Computed values

orthorhombic thallium(I) tetrafluoroborate [Pnma] by G₀W₀@r²SCAN (with r²SCAN's spin-orbit coupling added) -> calculated spin-orbit-corrected G0W0 minimum direct gap 9.14 eV, calculated minimum direct gap minus fundamental gap from G0W0 with spin-orbit coupling 0.09 eV